Simulation summary

* HfZrS2Te2 in P-3m1: vdW-DF density of states within about 0.2 eV of the Fermi level 0.311 states/eV per atom